First-principles data

| crystal | symmetry | theory | result |
|---|---|---|---|
| Ba2Pd4Bi3As | P-4m2 | r2SCAN+rVV10 | average Bader volume of Ba 26.4 Å3; average Bader volume of Pd 22.4 Å3; average Bader volume of Bi 27.4 Å3; average Bader volume of As 23.7 Å3 |
| ordered Mg1.5Zn1.5Pd | Cmcm | r2SCAN | average Bader volume of Mg 6.4 Å3; average Bader volume of Pd 26.0 Å3; average Bader volume of Zn 20.0 Å3 |
| C10H12Br10S8 | P-1 | r2SCAN+rVV10 | average Bader volume of C 10.5 Å3; average Bader volume of H 6.5 Å3; average Bader volume of S 23.7 Å3; average Bader volume of Br 34.0 Å3 |
| BaLaPt4Ge4 | Pm | r2SCAN | average Bader volume of Ba 23.4 Å3; average Bader volume of La 21.0 Å3; average Bader volume of Pt 23.3 Å3; average Bader volume of Ge 16.2 Å3 |
| Cs2KBP2 | C2/m | r2SCAN+rVV10 | average Bader volume of Cs 41.5 Å3; average Bader volume of K 22.9 Å3; average Bader volume of B 19.3 Å3; average Bader volume of P 39.9 Å3 |
| Li2EuSiS4 | I-42m | r2SCAN | average Bader volume of Li 3.8 Å3; average Bader volume of Eu 20.6 Å3; average Bader volume of Si 5.5 Å3; average Bader volume of S 31.6 Å3 |
| Cs2Cu3IrF12 | R-3m | r2SCAN+U | average Bader volume of Cs 37.8 Å3; average Bader volume of Cu 9.1 Å3; average Bader volume of Ir 12.3 Å3; average Bader volume of F 14.5 Å3 |
| Tl2Se3 | C2/c | r2SCAN+rVV10 | average Bader volume of Tl 28.1 Å3; average Bader volume of Se 27.2 Å3 |